HSE06 gives a Cu_Ge center in diamond-cubic germanium (at the measured lattice, charge 0, spin 1/2, about Cs symmetry, nucleus: Ge with 4 Ge at 2.45 to 2.46 Å, 3.99 Å from the atom with the most spin, mean of 2 alike) (remark: probably depends on the cell's size; sensitive to the k-mesh; rough, as it's sensitive to the k-mesh; the isotropic part lacks core polarization) a principal ⁷³Ge hyperfine value (smallest in size) of -1.50 MHz, a principal ⁷³Ge hyperfine value (middle in size) of -1.97 MHz and a principal ⁷³Ge hyperfine value (largest in size) of -9.33 MHz.